First-principles data

Compound	Space group	Case	Theory	Remark	Result
CsRb5OTe2	Cm	-	r²SCAN+D3(BJ)-ATM	-	mean electronic relative permittivity 3.792; long-wavelength refractive index (mean over directions) 1.947
CuGe3Sr	I4mm	-	HSE06	without LO-TO splitting	top optical phonon 228 cm⁻¹
In3Pd2	P-3m1	uniaxially strained by +2.4% along [0001]	PBEsol	doubtful	energy relative to the unstrained cell 4.338 meV/atom
ScIn2AlN4	Pmm2	-	r2SCAN	without LO-TO splitting	top optical phonon 655 cm⁻¹
CoB (cobalt monoboride)	Pnma	applied [001]–[010] shear of +4.5%	HISS	without LO-TO splitting	top optical phonon 761 cm⁻¹
Si7Sn	Cm	(001) plane strained biaxially by -1.6%	PET-OMat-S (machine-learned potential)	-	volume 21.6 Å³ per atom
Ba2LaO6Ta	R-3	+2.4% equibiaxial strain in (10-10), other strain components zero	r2SCAN	-	energy relative to the unstrained cell 15.17 meV/atom; mean in-plane stress, positive in tension 6.108 GPa
NbSnZn6	P4/mmm	-	optB88-vdW	-	energy of formation 0.03 eV per atom
ORb6Te2	P-3m1	fixed Cs6OTe2 cell	PBEsol	doubtful	mean electronic relative permittivity 4.176; long-wavelength refractive index (mean over directions) 2.043
Cs2I4Se	I4/mmm	-	PBEsol	-	mean electron mass 0.51 electron masses
BeCu2GeSeS3	Cm	-	PBEsol	-	bulk modulus 86 GPa
BPt2	P6_3/mmc	(0001) plane strained biaxially by +0.75%	r2SCAN	-	density of states within about 0.2 eV of the Fermi level 0.534 states/eV per atom; energy relative to the unstrained cell 1.455 meV/atom; mean in-plane stress, positive in tension 2.415 GPa
GaGeRh2	Fm-3m	fixed Co2GaGe cell	PBEsol	without LO-TO splitting	top optical phonon 265 cm⁻¹
B3N5Sc2	Imm2	-	MACE-MPA-0 (machine-learned potential)	-	bulk modulus 233 GPa
MgScRh	P-62m	-	MACE-MPA-0 (machine-learned potential)	-	volume 18.5 Å³ per atom
monoclinic wolframite scandium niobate	-	-	PET-OMAD-S (machine-learned potential)	-	volume 11.5 Å³ per atom
Y2ScInN4	I4/mmm	at 6 GPa	HSE06	-	theoretical smallest direct gap 1.804 eV
Pt2Si	P-62m	-	HSE06	-	theoretical band gap 0.00 eV
CuZr2As3	P-4m2	-	r2SCAN	-	density of states within about 0.2 eV of the Fermi level 0.335 states/eV per atom
Ti2Zn	P-62m	-	PBEsol	-	resistivity times mean free path, ρλ (along c) 15.80 10⁻¹⁶ Ω m²
HfO6SnSr2	C2/m	-	MACE-MPA-0 (machine-learned potential)	-	lowest optical phonon at the zone centre (negative if imaginary) 74.21 cm⁻¹
GaRh6Sn4Zn	P6/mmm	fixed Co6ZnGaSn4 cell	PBEsol	-	lowest optical phonon at the zone centre (negative if imaginary) -103.9 cm⁻¹
CN4Sn2	Aea2	uniaxially strained by +2.4% along [001]	HSE06	-	theoretical smallest direct gap 2.857 eV
HNb2	C222	-	PBEsol	-	theoretical band gap 0.00 eV
BaBiGa	P3m1	-	LDA	without LO-TO splitting	top optical phonon 156 cm⁻¹
Mg2CdZnTe4	P3m1	-	PBEsol+U	-	volume 32.2 Å³ per atom
AuZr3	Pm-3n	fixed Ti3Au cell	PBEsol+SOC	-	density of states within about 0.2 eV of the Fermi level 0.920 states/eV per atom
BTe	R-3m	-	HSE06+D3(BJ)	-	theoretical band gap 2.11 eV
GaNiSrZn	R3m	-	r2SCAN	-	volume 21.1 Å³ per atom
Be4CdS5	I-4m2	-	PBEsol	-	hole mass (harmonic mean over directions) 0.607 m_e; shear modulus (Hill average) 47.51 GPa; Young's modulus (Hill average) 120.9 GPa; elastic constant C11 161.1 GPa; elastic constant C12 32.21 GPa
Sc3Mn2Zn	P4/mmm	-	PBEsol	-	energy of formation -0.04 eV per atom
CuS2Y	P3m1	fixed YCuSe2 cell	HSE06	without LO-TO splitting	top optical phonon 281 cm⁻¹